Calculated properties

compound	functional	remark	E_ads relative to the isolated atom, incorporated or surface-restructured configuration [eV]
one Co atom coadsorbed with 0.25 monolayer of O on Ir(111)	r2SCAN+rVV10	this method missed its lab check on metal adatoms; functionals disagree on its spin; the added element's arrangement is assumed; one such structure, met by chance	-4.304
adsorbed W monomer on Au(111) stretched biaxially by 1.5%	r2SCAN+rVV10	this method missed its lab check on metal adatoms; one such structure, met by chance	-5.170
isolated Pt_ad on H:Si(100)-(2×1) (one Si–H bond per dimer atom)	r2SCAN+rVV10	this method missed its lab check on metal adatoms; one such structure, met by chance	-5.401
single titanium adatom at the B-type step edge, with its triangular microfacet, on platinum (111)	PBEsol	the same calculation in r2SCAN+rVV10 missed its lab check on metal adatoms; one such structure, met by chance	-8.195
a single C adatom on monolayer MoSe2	r2SCAN+rVV10	not checked against measurements; one such structure, met by chance	-4.477
single tantalum adatom at the B-type step edge, with its triangular microfacet, on zinc (0001)	r2SCAN+rVV10	this method missed its lab check on metal adatoms; probably depends on the cell's size; one such structure, met by chance	-6.382